DFT results

Compound, Symmetry, measured, Functional, Result
Ag, -, "density 10.5 g/cm³ (pure), cohesive energy 284.6 kJ/mol (fcc)", r2SCAN meta-GGA, theoretical density 10.34 g/cm3; cohesive energy of the solid 2.86 eV per atom; DOS at E_F 0.258 per eV per atom
Ta5Ni21Pt5Te10, "I4, tetragonal", -, r2SCAN meta-GGA, theoretical density 10.28 g/cm3; energy above the convex hull of competing phases 30 meV per atom; cohesive energy of the solid 4.93 eV per atom; DOS at E_F 0.51 per eV per atom